Crystal & Symmetry & Case & Method & Remark & a_iso(⁹¹Zr) [MHz] \\
\hline
monoclinic zirconia & - & Zr-site Pt (Pt_Zr), charge +1, spin 1/2, about C1 symmetry, nucleus: Zr with 7 O at 2.04 to 2.34 Å, 2.34 Å from the atom with the most spin & hybrid DFT (HSE06) & hardly checked against measurements for such a metal; the isotropic part is numerically unsure by about 3 MHz; the isotropic part lacks core polarization & 5.69 \\
ordered Hf₀.₅Zr₀.₅O₂ & Pc & N–Si defect pair (N_O–Si_Hf), polar orthorhombic phase, Hf and Zr in alternate (001) planes, charge +2, spin 1/2, on the O site with 2 Hf and 2 Zr at a mean 2.19 Å, about C1 symmetry, nucleus: Zr with 6 O at 2.00 to 2.17 Å and 1 N at 2.39 Å, 2.39 Å from the atom with the most spin & DD-PBE0 on HSE06 geometries & the isotropic part is numerically unsure by about 3 MHz; the isotropic part lacks core polarization & 4.59 \\